crystal	symmetry	system	functional	remark	transition level ε(2+/+) measured from the VBM [eV]	transition level ε(2+/+) measured down from the CBM [eV]	transition level ε(+/0) measured from the VBM [eV]	transition level ε(+/0) measured down from the CBM [eV]
Na3VO4·3H2O	No. 146	missing O atom (Va_O), site 3a at 0 0 0.81	r2SCAN with HSE06 band edges	further charges may be stable	3.51	2.19	3.67	2.04